* bare Mo(110), reaction nPrCOOH → C4H7O2* + H* (by C-H scission; nPrCOOH = butanoic acid), 1.12 nm² cell: r²SCAN+rVV10 Bader charge of the reacting Mo atom at the transition state 0.27 e, Bader charge of the reacting C atom at the transition state -0.10 e, Bader charge of the reacting H atom at the transition state -0.21 e